With r2SCAN on r2SCAN+rVV10 geometries, we obtain for a C atom (bonded to H, 2 C and Pt, and to Si of the surface) of intact adsorbed Pt(MeCp)Me3 on Si-terminated bare CoSi2(111) surface (outermost trilayer Si-Co-Si) (coverage = 0.91/nm2) a ground-state Bader charge of C of -0.39 e, a Bader atomic charge q(C) in the core-hole final state, hole charge counted of -1.30 e and an adsorbate Bader electron gain in the core-hole state (overstates charge transfer) of 0.61.
With r2SCAN, we obtain for monoclinic P21/c ZrO2 with 3.12% Si substitution on the cation sublattice and 1.56% uncompensated vacancies on the O sublattice (relaxed lattice parameters and positions (zero stress), one Zr31SiO63 SQS, no configurational averaging) (remark: not checked against measurements) a shortest edge length of the pseudo-cubic unit cell of 5.149 Å, a b_pc (a_pc ≤ b_pc ≤ c_pc) of 5.184 Å and a maximum pseudocubic lattice parameter of 5.352 Å.